Task: estimate the RPBE//rev-vdW-DF2 result for the splitting of surface-bound HI into hydrogen and iodine adatoms on the (111) face of rhodium already carrying 3.0 CH$_{2}$CHCH$_{2}$ per square nanometer (lateral cell area: 1.01 nm²) (remark: any barrier to entering the layer is left out; the saddle is mainly another motion than the bond's breaking; the top lies below the separated reactants or products).
Answer: E$_{TS}$ − E(gas-phase reactant) 0.23 eV

Q: What does rev-vdW-DF2 give for CH$_{3}$CH$_{2}$I(ads) → C$_{2}$H$_{5}$(ads) + I(ads) on Mo(110) at an O precoverage of 10.7 nm⁻² (lateral cell area: 1.12 nm²) (remark: this method missed its lab check on clean surfaces' barriers; the layer has a lower arrangement that the search missed; the barrier may be too high, as the path starts above the reactants' lowest state; the layer rearranges into a higher form than its reference, and a lower one may exist; any barrier to entering the layer is left out)?
A: The E$_{TS}$ − E(gas-phase reactant) is -0.30 eV.

Task: estimate the rev-vdW-DF2 result for the reaction CH$_{3}$CH(CH$_{3}$)OH* → CH$_{3}$CH(CH$_{2}$)OH* + H* on Ru(0001) precovered with 1.3 DMBD per nm² (1.59 nm² cell, dmbd: 2,3-dimethylbutadiene) (remark: this method missed its lab check on clean surfaces' barriers; any barrier to entering the layer is left out).
Answer: E$_{TS}$ − E(gas-phase reactant) -0.04 eV

Q: What does optB88-vdW//rev-vdW-DF2 give for the reaction Ir(cod)(Cp)* → Ir(cyclo[CCHCHCHCH])(cod)* + H* on Ir(111) precovered with 7.4 O per nm² (1.61 nm² cell, cod: 1,5-cyclooctadiene) (remark: the same calculation in rev-vdW-DF2 missed its lab check on clean surfaces' barriers; the barrier may be too high, as the path starts above the reactants' lowest state; any barrier to entering the layer is left out)?
A: The E$_{TS}$ − E(gas-phase reactant) is -0.73 eV.